Calculations on electron-impact cracking of InCl2Br gas to InClBr⁺ + Cl + 2e⁻ with PBE0-D3(BJ)//ωB97X-D3(BJ) (remark: not checked against measurements) yield an Eth (thermochemical, 0 K) of 11.56 eV.
With r2SCAN-D4//ωB97X-D3(BJ), we obtain for the gas-phase dissociative ionization e⁻ + InMe(NH3) → In(NH3)⁺ + CH3 + 2 e⁻ (remark: not checked against measurements) an Eth (thermochemical, 0 K) of 7.09 eV.
With B2GP-PLYP-D3(BJ)//ωB97X-D3(BJ), we obtain for the gas-phase dissociative ionization e⁻ + Al(GeH3)Cl2 → Al(GeH3)Cl⁺ + Cl + 2 e⁻ (remark: not checked against measurements) an Eth (thermochemical, 0 K) of 11.67 eV.
With CCSD(T)//ωB97X-D3(BJ), we obtain for electron-impact ion-pair formation from gas-phase SnFBr3 giving SnBr3⁺ and F⁻ (remark: not checked against measurements) an Eth (thermochemical, 0 K) of 9.50 eV.
With ωB97M-V//ωB97X-D3(BJ), we obtain for the gas-phase dissociative ionization e⁻ + RhCp(SMe2) → RhCp⁺ + Me2S + 2 e⁻ (remark: not checked against measurements; a ground state's spin is unsure) an Eth (thermochemical, 0 K) of 7.78 eV.
With ωB97M-V//ωB97X-D3(BJ), we obtain for the gas-phase dissociative electron attachment e⁻ + SiPhCl2 → SiPhCl⁻ + Cl (remark: not checked against measurements) an Eth (thermochemical, 0 K) of 2.05 eV.
Calculations on electron-impact cracking of COBr gas to CO⁺ + Br + 2e⁻ with r2SCAN-D4//ωB97X-D3(BJ) (remark: not checked against measurements) yield an Eth (thermochemical, 0 K) of 14.17 eV.
Calculations on the gas-phase dissociative ionization e⁻ + TMDSO → CH3SiHOSiH(CH3)2⁺ (rearranged) + CH3 + 2 e⁻ (parent molecule: 1,1,3,3-tetramethyldisiloxane) with r2SCAN-D4//ωB97X-D3(BJ) (remark: not checked against measurements) yield an Eth (thermochemical, 0 K) of 9.85 eV.
With ωB97M-V//ωB97X-D3(BJ), we obtain for the gas-phase dissociative ionization e⁻ + CHF2CHF2 → CHF2CHF + F⁺ + 2 e⁻ (parent molecule: 1,1,2,2-tetrafluoroethane) an Eth (thermochemical, 0 K) of 22.52 eV.
With PBE0-D3(BJ)//ωB97X-D3(BJ), we obtain for the Si(NCO)3⁻ + NCO channel of dissociative attachment to Si(NCO)4 in the gas phase (remark: not checked against measurements) an Eth (thermochemical, 0 K) of 2.48 eV.
With ωB97M-V//ωB97X-D3(BJ), we obtain for the dissociative attachment process e + CF3SF5 → F + SF4CF3⁻ in the gas phase (parent molecule: trifluoromethylsulfur pentafluoride) (remark: not checked against measurements) an Eth (thermochemical, 0 K) of 0.08 eV.
Calculations on the gas-phase dissociative electron attachment e⁻ + SiHFBr → SiHBr + F⁻ with ωB97M-V//ωB97X-D3(BJ) (remark: not checked against measurements) yield an Eth (thermochemical, 0 K) of 1.61 eV.